Computed values

## rhombohedral BaTiO3 [R3m], Br on O's site
DD-RSH-CAM results
distance from the Br atom to its nearest neighbour, Ti (charge +1): 2.42 Å
displacement of the Br atom from the lattice site (charge +1): 0.08 Å
distance from the Br atom to its nearest neighbour, Ti (charge 0): 2.42 Å
displacement of the Br atom from the lattice site (charge 0): 0.07 Å